First-principles data

HSE06 + SOC predicts that holes in ZnKAs (space group P63/mmc) has a S at carrier concentration 1e+18 cm⁻³ and T = 900 K of 605 μV/K, a S at carrier concentration 1e+19 cm⁻³ and T = 900 K of 411 μV/K, a S at carrier concentration 1e+20 cm⁻³ and T = 900 K of 235 μV/K and a S at carrier concentration 1e+21 cm⁻³ and T = 900 K of 103 μV/K.